intermetallic Ca2CdNi2 in Immm | DFT-LDA | lowest optical-branch frequency at the BZ center (negative for an imaginary mode) 104.0 cm-1
Cu2GeS2Te in Imm2, uniaxial [010] strain of -2% | HSE06 hybrid DFT | V/N 21.1 Å³ per atom
AlBiO3 in C2/m | r²SCAN+D3(BJ) | V/N 12.0 Å³ per atom
lanthanum scandium silicide La2ScSi2 in Immm | r2SCAN meta-GGA | V/N 25.8 Å³ per atom